DFT results

When the (1 0 0) facet of Ni2LuB2C (space group No. 139) (t_film = 3.4 Å) is calculated with GGA-PBEsol, the electron work function is 4.32 eV. When the (1 0 0) facet of Ga2InPAs2 (space group No. 44) (t_film = 8.1 Å) is calculated with GGA-PBEsol, the IP is 5.01 eV. We ran GGA-PBEsol on Ga substituting for Sn in SnSi2Ge3 (space group P3m1) (1 in 4) and found that its length of lattice vector a is 4.006 angstrom, its unit cell dimension c is 9.990 angstrom, its average distance from the dopant site to its 4 nearest neighbors is 2.434 angstrom and its volumetric strain based on volume per atom is -2.167 %. We ran r²SCAN on a neutral silicon vacancy (next to 2 C) in Si5C4Ge (space group No. 8) (simulation box of 30 atoms) and found that its largest displacement magnitude among host-lattice atoms is 0.413 angstrom.